Computed values

crystal	space group	system	functional	remark	result	measured
orthorhombic Al3B2As5	No. 44	-	PBEsol	-	harmonic mean of the directional hole effective masses 0.209 m0	-
trigonal CdSnBr6	No. 143	-	r²SCAN	-	harmonic mean of the directional hole effective masses 1.000 m0; E − E(R-3 ordering) 27.39 meV/atom	-
ilmenite-type nickel titanate	-	at a pressure of 8 GPa	HLE17	-	harmonic mean of the directional hole effective masses 1.588 m0; largest local magnetic moment (spin contribution) 1.571 Bohr magnetons	NiTiO3 (R-3) at ambient pressure: ordered moment 2.3 μB (for Ni, neutron diffraction)
triclinic C13H17Br2N5O2Pt	No. 2	-	rVV10	doubtful	harmonic mean of the directional hole effective masses 1.271 m0	-